Formula; Space group; System; Theory; Result
ScNiCuSn; F-43m; -; r²SCAN; "589 nm reflectivity 50.86 %; extinction coefficient k at 589 nm 2.899; refractive index at 193 nm 1.570; extinction coefficient k at 193 nm 2.409"
Y2Ni3(110); Cmce; 4.4 Å thick layer; r²SCAN; specific surface energy 1.6 J m-2